Simulation summary

Within r2SCAN, Lu$_5$Ni$_2$Bi (I4/mcm) is found to have an enthalpy of formation of -0.5 eV/atom.
Within r²SCAN+U+rVV10, K2CrCl4 (P21/c) is found to have an enthalpy of formation of -1.9 eV/atom. In the lab, K2CrCl4 (phase not stated) shows a formation enthalpy of -303.6 kcal/mol.
Within r²SCAN+rVV10, plumboselite (Pb$_3$O$_2$(SeO$_3$)) is found to have an enthalpy of formation of -1.2 eV/atom.
Within PBE, W$_2$Ni$_3$Os$_3$ (P$\bar{6}$m2) is found to have an enthalpy of formation of 0.0 eV/atom.
Within r²SCAN+rVV10, TaSF$_3$ (Immm) is found to have an enthalpy of formation of -2.7 eV/atom.
Within r2SCAN, LiCaF3 (Cmcm) is found to have an enthalpy of formation of -3.7 eV/atom.
SrLaC$_3$ (I2$_1$3) was studied in r2SCAN, where its enthalpy of formation equals -0.2 eV/atom.
Within r2SCAN, Y$_6$Al$_2$As$_7$ (R$\bar{3}$) is found to have an enthalpy of formation of -1.4 eV/atom.